PBEsol gives a neutral nitrogen-site vacancy (next to 2 In and 4 Sc) in InSc₃YN₅ in Cm, #8 (30-atom supercell) a mean outward shift of the defect site's first shell of neighbours of 0.057 Å and a largest shift of a host atom of 0.157 Å.